Computed values

Formula & Symmetry & System & Method & E$_{surf}$ [J m⁻²] \\
\hline
Pt$_7$Te & Fm-3m, No. 225 & (331) surface plane & r²SCAN+rVV10 & 1.25 \\